{"formula": "B3 Cr2", "sg": "No. 63", "case": "(1 5 1)-oriented surface", "xc": "r2SCAN", "work function Φ [eV]": 4.62}
{"formula": "Fe8Al2Si", "sg": "C2/m", "case": "(40-3) surface", "xc": "r2SCAN", "work function Φ [eV]": 4.61}
{"formula": "Cu3 Ir1 Mg2", "sg": "No. 166", "case": "(02-21)-oriented surface", "xc": "r2SCAN", "work function Φ [eV]": 4.18}
{"formula": "C4 Ti3 V1", "sg": "No. 166", "case": "(01-18)-oriented surface", "xc": "r2SCAN", "work function Φ [eV]": 4.27}
{"formula": "Mo1 Pd7", "sg": "No. 12", "case": "(1 1 2)-oriented surface", "xc": "r2SCAN", "work function Φ [eV]": 5.01}
{"formula": "C1 Ge1 Zr3", "sg": "No. 63", "case": "(1 3 0)-oriented surface", "xc": "r2SCAN", "work function Φ [eV]": 3.92}
{"formula": "Al2 N1 Zr3", "sg": "No. 213", "case": "(1 0 0)-oriented surface", "xc": "r2SCAN", "work function Φ [eV]": 3.44}
{"formula": "Ga1 Ge2 Mg6", "sg": "No. 71", "case": "(0 0 1)-oriented surface", "xc": "r2SCAN+rVV10", "work function Φ [eV]": 4.12}
{"formula": "Fe1 Zn1", "sg": "No. 123", "case": "(1 0 0)-oriented surface", "xc": "r2SCAN", "work function Φ [eV]": 4.24}
{"formula": "Nb1 Si1", "sg": "No. 63", "case": "(1 1 1)-oriented surface", "xc": "r2SCAN", "work function Φ [eV]": 4.45}
{"formula": "C3 Hf2 Nb1", "sg": "No. 71", "case": "(0 0 1)-oriented surface", "xc": "r2SCAN", "work function Φ [eV]": 3.57}
{"formula": "Ga1 Hf4 Si1", "sg": "No. 124", "case": "(1 0 0)-oriented surface", "xc": "r2SCAN", "work function Φ [eV]": 4.13}
{"formula": "Nb3Ir", "sg": "Pm-3n", "case": "(110) surface", "xc": "r2SCAN", "work function Φ [eV]": 3.96}
{"formula": "Cd3 Na1", "sg": "No. 225", "case": "(1 1 2)-oriented surface", "xc": "r2SCAN+rVV10", "work function Φ [eV]": 3.20}
{"formula": "TiFeSb", "sg": "F-43m", "case": "(110) surface", "xc": "r2SCAN+rVV10", "work function Φ [eV]": 4.19}
{"formula": "CaCu5-type LaCu5", "case": "(11-21)-oriented surface", "xc": "r2SCAN", "work function Φ [eV]": 3.46}
{"formula": "orthorhombic perovskite calcium iridate", "case": "(1 2 1)-oriented surface", "xc": "r2SCAN", "work function Φ [eV]": 5.07}
{"formula": "Se1 Y2", "sg": "No. 166", "case": "(10-14)-oriented surface", "xc": "r2SCAN", "work function Φ [eV]": 2.85}
{"formula": "Mg1 Zr8", "sg": "No. 63", "case": "(1 1 0)-oriented surface", "xc": "r2SCAN", "work function Φ [eV]": 3.66}
{"formula": "B1 Fe1 Mn1", "sg": "No. 12", "case": "(1 0 0)-oriented surface", "xc": "r2SCAN", "work function Φ [eV]": 3.92}
{"formula": "A15 Zr3Sn", "sg": "Pm-3n", "case": "(310) surface", "xc": "r2SCAN", "work function Φ [eV]": 3.67}
{"formula": "Ca3 Li1 Ni1", "sg": "No. 62", "case": "(3 0 1)-oriented surface, spin polarisation off", "xc": "r2SCAN", "work function Φ [eV]": 2.76}
{"formula": "Cu1 Ga8 Sc2", "sg": "No. 123", "case": "(1 1 3)-oriented surface", "xc": "r2SCAN", "work function Φ [eV]": 4.32}
{"formula": "Au4 In2 Na1", "sg": "No. 140", "case": "(1 1 0)-oriented surface", "xc": "r2SCAN", "work function Φ [eV]": 3.39}
{"formula": "Al5 Ti4", "sg": "No. 139", "case": "(3 0 1)-oriented surface", "xc": "r2SCAN", "work function Φ [eV]": 4.48}
{"formula": "In3 Ni2", "sg": "No. 164", "case": "(11-20)-oriented surface, spin polarisation off", "xc": "r2SCAN", "work function Φ [eV]": 4.48}
{"formula": "Pt2 Si1 Y1", "sg": "No. 62", "case": "(1 1 0)-oriented surface", "xc": "r2SCAN", "work function Φ [eV]": 4.09}
{"formula": "Sr2Au5Zn5", "sg": "Pmmm", "case": "(012) surface", "xc": "r2SCAN", "work function Φ [eV]": 3.28}
{"formula": "Ho2FeAl3", "sg": "R-3m", "case": "(12-32) surface", "xc": "r2SCAN+rVV10", "work function Φ [eV]": 3.68}
{"formula": "B2 Fe7 Sc3", "sg": "No. 166", "case": "(10-14)-oriented surface", "xc": "r2SCAN", "work function Φ [eV]": 3.63}
{"formula": "Sc3GeSe2", "sg": "Immm", "case": "(001) surface", "xc": "r2SCAN", "work function Φ [eV]": 2.94}
{"formula": "Ca2 Ge1 Rh3", "sg": "No. 166", "case": "(01-12)-oriented surface", "xc": "r2SCAN", "work function Φ [eV]": 3.50}